With r2SCAN+rVV10, we obtain for Ag<sub>5</sub>Te<sub>3</sub>(111) surface in I4/mcm, tetragonal (remark: perhaps lowered by a distortion) a surface energy per unit area of 0.34 J/m^2.
With r²SCAN, we obtain for the (100) surface of K3AuO in Pm-3m a surface energy per unit area of 0.26 J/m^2.
Calculations on SnNa<sub>2</sub>S<sub>2</sub>(100) surface in Pnma, orthorhombic with r2SCAN+rVV10 yield a surface energy per unit area of 0.39 J/m^2.
With r²SCAN, we obtain for Sc<sub>3</sub>BO<sub>6</sub>(011) surface in Pnma, orthorhombic a surface energy per unit area of 1.48 J/m^2.
With r2SCAN+rVV10, we obtain for SnGe<sub>2</sub>O<sub>6</sub>(201) surface in P4<sub>2</sub>/mnm, tetragonal a surface energy per unit area of 1.33 J/m^2.
With r²SCAN, we obtain for the (100) surface of CaAl2O4 in Fd-3m a surface energy per unit area of 0.80 J/m^2.
Calculations on Sn<sub>4</sub>Pd<sub>2</sub>Pr(311) surface in Cmcm, orthorhombic with r2SCAN+rVV10 yield a surface energy per unit area of 1.10 J/m^2.
When Fe2O3 (haematite, R-3c) is measured, the mean surface energy is 1.357 J/m² (surface free energy in vacuo). Calculations on alpha-ferric oxide(10-14) surface in R-3c, rhombohedral with r2SCAN+U yield a surface energy per unit area of 1.53 J/m^2.
With r2SCAN+rVV10, we obtain for the (311) surface of InBi in Fm-3m a surface energy per unit area of 0.54 J/m^2.
With GGA-PBEsol, we obtain for hexagonal chromium disilicide(10-11) surface (without spin polarization) (remark: may be polar) a surface energy per unit area of 2.46 J/m^2.
With r²SCAN, we obtain for GaPdBa(110) surface in P2<sub>1</sub>3, cubic a surface energy per unit area of 0.68 J/m^2.
With r2SCAN+rVV10, we obtain for V<sub>2</sub>ZrCaO<sub>8</sub>(100) surface in I-4m2, tetragonal a surface energy per unit area of 0.70 J/m^2.
Calculations on Co<sub>5</sub>Ti<sub>3</sub>(201) surface in Cmmm, orthorhombic with r²SCAN yield a surface energy per unit area of 2.51 J/m^2.
With r2SCAN+rVV10, we obtain for the (01-12) surface of Ag3BO3 in R-3c (remark: perhaps lowered by a distortion) a surface energy per unit area of 0.62 J/m^2.
Calculations on FeV<sub>3</sub>(221) surface in Pm-3n, cubic (without spin polarization) with GGA-PBEsol yield a surface energy per unit area of 3.40 J/m^2.
With r²SCAN, we obtain for RhSc<sub>5</sub>(001) surface in C2/m, monoclinic a surface energy per unit area of 1.24 J/m^2.